First-principles data

Crystal	System	Functional	Remark	log₁₀ of the net reaction rate per surface site (s⁻¹) at 250 °C, side reactions ignored	log₁₀ of the net reaction rate per surface site (s⁻¹) at 400 °C, side reactions ignored	log₁₀ of the net reaction rate per surface site (s⁻¹) at 550 °C, side reactions ignored
bare Mo(110) surface	reaction [C6H5N]H* + MoCl5 → [C6H5N]MoCl4* + HCl at a full inhibitor layer of aniline (bound by aniline → C6H6N* + ½ H2; 2.6 per nm²), 1.54 nm² slab cell, gas phase at 10 Pa	transition-state theory on rev-vdW-DF2//r2SCAN+rVV10	not checked against measurements; each molecule is taken to wait as the bound ion; the adsorbed precursor is ionized, so this holds only at about one per cell; with estimated vibrations	-2.4	0.5	0.4